DFT results

Task: estimate the LAK result for GaB5N5P (P3m1).
Answer: density of states within about 0.4 eV of the Fermi energy 0.246 states/eV per atom

Task: estimate the DFT-LDA result for PbSi5C3Ge3 (P3m1) (at 4 GPa) (remark: doubtful).
Answer: density of states within about 0.4 eV of the Fermi energy 0.279 states/eV per atom

Task: estimate the GGA-PBE result for FeCoB (Amm2) (ε = +3% along [100], all other strain components zero).
Answer: density of states within about 0.4 eV of the Fermi energy 0.875 states/eV per atom, DOS spin polarization near EF -39.84 %, max. atomic spin moment ms 2.329 Bohr magnetons, strain-induced change in total energy 8.812 meV per atom and tension-positive uniaxial stress 10.47 GPa

Q: What does DFT-LDA give for Ru2IrAg (Pmm2) ((001) plane strained biaxially by -1%)?
A: The density of states within about 0.4 eV of the Fermi energy is 1.119 states/eV per atom.

Task: estimate the GGA-PBE result for YTaAg2Cu8 (R3m) ((0001) plane strained biaxially by -1%).
Answer: density of states within about 0.4 eV of the Fermi energy 0.443 states/eV per atom, strain-induced change in total energy 2.391 meV per atom and average in-plane normal stress (+ tensile, − compressive) -2.492 GPa

Task: estimate the GGA-PBEsol result for Zr2Ru2AsP (P-6).
Answer: density of states within about 0.4 eV of the Fermi energy 0.511 states/eV per atom

Task: estimate the GGA-PBEsol result for Ta5MoC6 (C2/m) (under +1.8% shear between [010] and [001]).
Answer: density of states within about 0.4 eV of the Fermi energy 0.345 states/eV per atom, strain-induced change in total energy 2.468 meV per atom and shear component of the stress tensor 4.029 GPa

Q: What does GGA-PBE give for Be2LiZnAl2 (Pm) (on the lattice of Be2CuZnAl2)?
A: The density of states within about 0.4 eV of the Fermi energy is 0.268 states/eV per atom.

Task: estimate the rev-vdW-DF2 result for WMoTa2S8 (P3m1) (at 2 GPa).
Answer: density of states within about 0.4 eV of the Fermi energy 0.316 states/eV per atom

Task: estimate the GGA-PBEsol result for InSb5Al2N8 (I-4m2) (same cell size and shape as InGa5Al2N8).
Answer: density of states within about 0.4 eV of the Fermi energy 0.289 states/eV per atom

Q: What does GGA-PBEsol give for RuCoPtSi6 (P3m1)?
A: The density of states within about 0.4 eV of the Fermi energy is 0.349 states/eV per atom.

Task: estimate the GGA-PBEsol result for Li3Ni3TeO8 (R-3m) ((0001) plane strained biaxially by -0.8%).
Answer: density of states within about 0.4 eV of the Fermi energy 0.237 states/eV per atom, DOS spin polarization near EF 75.41 %, max. atomic spin moment ms 1.266 Bohr magnetons, strain-induced change in total energy 1.463 meV per atom and average in-plane normal stress (+ tensile, − compressive) -2.577 GPa